Ga₃AlN₄ (No. 6), Pm order with 42% unlike pairs / r2SCAN (remark: doubtful: it includes the strain energy of another functional's geometry) / energy relative to the Pm ordering with 38% unlike pairs: -0.427 meV per atom